## pyrite-type GeN2, (001) face, film thickness 7.0 Å
DFT-HSE06 results
⟨dNN⟩: 1.609 Å
height difference between the highest and lowest nuclei in the film: 5.586 Å
minimum atomic pair distance r_min: 1.428 Å

## TaMo3S6Se2 (P-6m2, #187)
HSE06+D3(BJ) results
DOS near EF (about ±0.4 eV): 0.164 states/eV per atom

## ZnInF6 (R-3, #148), (11-20) face, film thickness 5.3 Å
mTASK results
DOS near EF (about ±0.2 eV): 1.003 states/eV per atom

## Y2Pt6Si (R-3m), (0001) surface, 11.5 Å film
DFT-HSE06 results
calculated E_gap: 0.0 eV

## PtSiS (Pca21), (100) surface, 5.8 Å film
WC results
IP: 5.9 eV

## Ta2W2S7Te (P3m1), neutral S vacancy (site 5 of 7), 36-atom cell
r2SCAN+D3(BJ) results
mean radial displacement of the defect's first coordination shell (positive outward): 0.200 Å
largest host-atom relaxation distance: 0.548 Å

## NaSbSeS (P2/m, #10)
optB88-vdW results
remark: doubtful: the cell and its end members may not have kept one structure
E_mix (ref. NaSbSe2 and NaSbS2, both R-3m): 12.02 meV/atom

## Mg2IrCu3 (R-3m, #166), neutral boron interstitial, 24 atoms per supercell
DFT-PBEsol results
DOS near EF (about ±0.4 eV): 0.354 states/eV per atom

## MgCdZn6O8 (P3m1, #156), neutral magnesium-on-zinc antisite defect (site 1 of 2), 32 atoms per supercell
r2SCAN0 results
calculated largest gap near EF: 3.592 eV
calculated highest occupied to lowest unoccupied eigenvalue gap: 3.592 eV

## TaWCr2 (Fm-3m, #225), (110) face, film thickness 4.3 Å
HSE03+SOC results
remark: doubtful: it includes the strain energy of another functional's geometry
E_surf: 3.4 J m-2

## NbPdGa (I4mm, #107), (110) face, film thickness 10.2 Å
DFT-PBEsol results
E_surf: 1.9 J m-2

## Ti6Cu4In3Pb3 (Amm2, #38)
DFT-r2SCAN results
mass density: 8.754 g cm⁻³
⟨dNN⟩: 2.713 Å
a-axis length: 6.207 Å
b lattice parameter: 12.64 Å
cell length c: 7.288 Å
In–neighbour distance averaged over the 12 closest atoms: 2.992 Å